First-principles data

Lu₇YC₃N [Cm, No. 8] | DFT-PBEsol | energy of formation -0.60 eV/atom
In₆N₂P₃As [Cm, No. 8], Sb atom occupying an As lattice site, 1 in 4 | DFT-r2SCAN | substitution energy 0.57 eV
CuIrMo₆ [Pm3̄, No. 200], neutral Mo-on-Ir antisite defect, 32-atom cell | DFT-HSE06 | density of states within about 0.4 eV of the Fermi level 0.752 states/eV per atom
CoTe [P4/nmm, No. 129], freestanding sheet, 4 layers | PBEsol+DMFT | largest lasting moment of a d shell in the paramagnet 0.253 μB | largest instantaneous moment of a d shell 1.455 μB | mass enhancement of the quasiparticles 1.399
Nb10Si6C [P-31m], neutral Nb interstitial, 34-atom cell | LDA (VWN) | density of states within about 0.4 eV of the Fermi level 0.496 states/eV per atom
Cd2In2O5 [R3m], (11-20) surface, 7.1 Å film | DFT-r2SCAN | electron affinity 4.92 eV
AlZnFe₂ [I4/mmm, No. 139], Hg atom occupying a Zn lattice site, 1 in 9 | DFT-r2SCAN (remark: doubtful: it includes the strain energy of another functional's geometry) | substitution energy 1.32 eV
NbSrO₃ [I4/mcm, No. 140], neutral Nb monovacancy, 30-atom cell | DFT-PBEsol | density of states within about 0.4 eV of the Fermi level 0.107 states/eV per atom
CrSc₂H₆(111) slab [Fm3̄m, No. 225], 15.0 Å film | DFT-r2SCAN | ionization energy 3.09 eV
IrAsTe [P213], (001) surface, 9.2 Å film | HISS | computed band gap 0.90 eV
VNb₄Ge₃(101) slab [I4/mcm, No. 140], 11.2 Å film | DFT-PBEsol | work function 4.17 eV
PtZnLa₂O₆(112̄0) slab [R3̄, No. 148], 11.4 Å film | DFT-r2SCAN | ionization energy 5.69 eV